ClCuI (space group C2/m), freestanding sheet, 2 layers by DFT (LDA) => work function φ 5.94 eV
NiTa2V3 (space group R-3m), neutral tantalum antisite on the vanadium site (Ta_V), 24-atom cell by DFT (r2SCAN) => mean outward displacement of first-shell atoms from the defect site 0.072 Å, maximum displacement of a host atom from its unrelaxed position 0.095 Å
CoRu3V4(110) surface (space group P4/mmm), 10.5 Å film by DFT (PBEsol) => work function φ 4.68 eV
rock-salt TiN (space group Fm-3m), Re substituting for Ti, 1 in 16 by DFT (PBEsol) (remark: doubtful) => substitutional energy 4.90 eV